compound & system & method & Ga Bader charge [e] & Hirshfeld spin moment of Ga [Bohr magnetons] & total magnetization [Bohr magnetons] & shortest Ga-Se distance [Å] & shortest Ga-Mo distance [Å] \\
\hline
single Ga atom on free-standing monolayer 1H-MoSe$_2$ with a V_MoSe3 vacancy complex (one Mo and three neighbouring Se, cut from the upper face) & landing site for approach from below & r²SCAN+rVV10 & 0.38 & 0.07 & 1 & 2.96 & 3.07 \\